DFT results

crystal; system; method; remark; result
VCp2 adsorbed on α-cristobalite SiO2(101) with 4.9 single silanols per nm²; associative (non-dissociative) adsorption at 0.61 nm⁻²; HSE06-D3//r2SCAN+rVV10; the same calculation in r2SCAN+rVV10 missed its lab check; adsorption energy, defined as E(adsorbate/surface) − E(surface) − E(free adsorbate) -0.76 eV
phenol adsorbed on bare Ir(111); associative (non-dissociative) adsorption at 0.98 nm⁻²; vdW-DF2; the same calculation in r2SCAN+rVV10 missed its lab check; adsorption energy, defined as E(adsorbate/surface) − E(surface) − E(free adsorbate) -0.29 eV
iPrOH adsorbed on Si(100)-(2×1), with one H on each dimer atom; associative (non-dissociative) adsorption at 0.85 nm⁻²; HSE06-D3//r2SCAN+rVV10; not checked against measurements; adsorption energy, defined as E(adsorbate/surface) − E(surface) − E(free adsorbate) -0.37 eV
1-dimethylamino-2-methyl-2-propanol adsorbed on hydroxylated α-Al2O3(0001), with 15.3 bridging OH per nm²; coverage 0.73 per nm², intact; r2SCAN+rVV10; not checked against measurements; adsorption energy, defined as E(adsorbate/surface) − E(surface) − E(free adsorbate) -1.11 eV
MoCl5 on CH3-precovered Mo(110) (3.6 CH3/nm²); periodic surface cell of 1.12 square nanometres; optB88-vdW//rev-vdW-DF2; "the same calculation in rev-vdW-DF2 missed its lab check on clean surfaces; a bond is so stretched that an adsorbate may be little more than its pieces; an adsorbed state may be short-lived; it may split as it lands"; "energy of adsorption (negative = exothermic) -6.26 eV; E_ads − E_ads(clean surface), positive if weaker -0.09 eV"
SOCl2 adsorbed on a β-Si3N4(0001) surface terminated with 6.0 NH2 nm⁻² and 6.0 NH nm⁻²; associative (non-dissociative) adsorption at 0.67 nm⁻²; rev-vdW-DF2//r2SCAN+rVV10; not checked against measurements; adsorption energy, defined as E(adsorbate/surface) − E(surface) − E(free adsorbate) -0.73 eV
O2 adsorbed on bare monoclinic ZrO2(-111); coverage 0.75 per nm², intact; rev-vdW-DF2//r2SCAN+rVV10; not checked against measurements; adsorption energy, defined as E(adsorbate/surface) − E(surface) − E(free adsorbate) -0.20 eV
GeH4 on amorphous HfO2 with 6.7 OH/nm²; associative (non-dissociative) adsorption at 0.84 nm⁻²; RPBE-D3//r2SCAN+rVV10; "not checked against measurements; one small patch, and a learned potential made the glass"; adsorption energy, defined as E(adsorbate/surface) − E(surface) − E(free adsorbate) -0.42 eV
ZnEt2 adsorbed on Si0.5Ge0.5(100)-(2×1), with one H on each dimer atom; coverage 0.82 per nm², intact; HSE06-D3//r2SCAN+rVV10; "not checked against measurements; one random arrangement of the alloy; at best metastable, as a reacted form is lower in r2SCAN+rVV10"; adsorption energy, defined as E(adsorbate/surface) − E(surface) − E(free adsorbate) -0.67 eV
InMe3 adsorbed on Ge(100)-(2×1), with one H on each dimer atom; associative (non-dissociative) adsorption at 0.78 nm⁻²; HSE06-D3//r2SCAN+rVV10; "not checked against measurements; at best metastable, as a reacted form is lower in r2SCAN+rVV10"; adsorption energy, defined as E(adsorbate/surface) − E(surface) − E(free adsorbate) -0.69 eV
pyridine adsorbed on fluorinated bixbyite Y2O3(111), with 3.1 bridging F per nm²; associative (non-dissociative) adsorption at 0.52 nm⁻²; RPBE-D3//r2SCAN+rVV10; not checked against measurements; adsorption energy, defined as E(adsorbate/surface) − E(surface) − E(free adsorbate) -1.18 eV
atomic O adsorbed on fluorinated MgO(111), with 13.1 bridging F per nm²; adsorbate density 1.09 nm^-2; r2SCAN+rVV10; "not checked against measurements; a bond of the surface opens"; "adsorption energy, defined as E(adsorbate/surface) − E(surface) − E(free adsorbate) -0.52 eV; adsorption energy relative to ½ O2 2.31 eV"
Pt(MeCp)Me3 adsorbed on hydroxylated wurtzite ZnO(10-10), with 3.0 terminal OH, 3.0 bridging OH and 3.0 H2O per nm²; associative (non-dissociative) adsorption at 0.75 nm⁻²; RPBE-D3//r2SCAN+rVV10; not checked against measurements; adsorption energy, defined as E(adsorbate/surface) − E(surface) − E(free adsorbate) -0.70 eV
O2 on Co/Si-terminated CoSi2(110); -; optB88-vdW//rev-vdW-DF2; the same calculation in rev-vdW-DF2 missed its lab check; "energy of adsorption (negative = exothermic) -3.17 eV; formation energy (reference species: H2O(g), H2(g)) 1.60 eV"
adsorbed I atom on O-precovered Ru(0001), O precoverage 11.8 × 10¹⁴ cm⁻²; periodic surface cell of 1.02 square nanometres; optB88-vdW//rev-vdW-DF2; the same calculation in rev-vdW-DF2 missed its lab check on clean surfaces; "energy of adsorption (negative = exothermic) -2.24 eV; E_ads − E_ads(clean surface), positive if weaker 1.36 eV"
Al(N(CH3)2)2(EtCp) adsorbed on Al/Ni-terminated NiAl(110); -; rev-vdW-DF2; this method missed its lab check; "energy of adsorption (negative = exothermic) -2.58 eV; reaction energy to form it from solid aluminum and gaseous CH4, NH3 and H2 7.74 eV"
Si3H8 adsorbed on Si-terminated TaSi2(10-12) precovered with 6.5 I per nm²; 1.53 nm² cell; rev-vdW-DF2; "this method missed its lab check on clean surfaces; the surface itself rearranges; an adsorbed state may be short-lived; it may split as it lands; the search may have missed a lower arrangement of the layer"; energy of adsorption (negative = exothermic) -0.47 eV
CO on Al/Rh-terminated RhAl(110); -; optB88-vdW//rev-vdW-DF2; the same calculation in rev-vdW-DF2 missed its lab check; "energy of adsorption (negative = exothermic) -1.81 eV; E_form (ref. CH4(g), H2O(g), H2(g)) 0.82 eV"
NH2 adsorbed on bare TiN(111), ending in Ti; coverage 1.08 per nm², intact; vdW-DF2; the same calculation in r2SCAN+rVV10 missed its lab check; adsorption energy, defined as E(adsorbate/surface) − E(surface) − E(free adsorbate) -4.09 eV
Sb(NMe2)3 adsorbed on bare Cu(111); associative (non-dissociative) adsorption at 1.14 nm⁻²; r2SCAN+rVV10; this method missed its lab check; adsorption energy, defined as E(adsorbate/surface) − E(surface) − E(free adsorbate) -2.04 eV
HfCp2Cl2 adsorbed on W(110), with half a layer of O in threefold hollows (2×1); associative (non-dissociative) adsorption at 0.88 nm⁻²; r2SCAN+rVV10; not checked against measurements; adsorption energy, defined as E(adsorbate/surface) − E(surface) − E(free adsorbate) -1.59 eV